First-principles data

Within PBEsol, Co5Al7 in Amm2 (+3% shear, axes [100] and [010]) is found to have a theoretical E_gap of 0.00 eV.